diamond cubic silicon, Sc in an interstitial position (Scᵢ), spin-1/2 defect with charge +2 in a roughly C_3v configuration / r2SCAN on HSE06 geometries / total spin population on the Sc atoms 0.31 electrons / total spin population on the Si atoms 0.69 electrons